With vdW-DF-C09, we obtain for HfPtSe₄ (C2/m) (-1% equibiaxial strain in (100)) an energy relative to the unstrained cell of 1.657 meV/atom and a mean in-plane stress, positive in tension of -1.147 GPa.
Calculations on TiVO₄ (Cmmm) (+4.5% uniaxial deformation along [001], cell otherwise fixed) with PET-OMat-S (machine-learned potential) yield an energy relative to the unstrained cell of 23.89 meV/atom and a uniaxial stress, positive in tension of 15.55 GPa.
Calculations on cubic zinc telluride (+1.2% equibiaxial strain in (001)) with SevenNet-0 (machine-learned potential) yield an energy relative to the unstrained cell of 1.183 meV/atom and a mean in-plane stress, positive in tension of 0.531 GPa.
With PET-OMAD-S (machine-learned potential), we obtain for δ′-dititanium nitride (-1.5% equibiaxial strain in (001)) an energy relative to the unstrained cell of 7.691 meV/atom and a mean in-plane stress, positive in tension of -6.978 GPa.